Simulation summary

At the rev-vdW-DF2 level, TiNbSi (P31m, No. 157) shows a near-Fermi-level density of states (DOS, window half-width ≈ 0.4 eV) of 0.798 states/eV per atom. According to r2SCAN+SOC, the (100) surface of Ba2Cu2Cd2S5 (C2/m, No. 12) (film 13.2 angstroms in thickness) has a VBM depth below vacuum of 3.72 eV.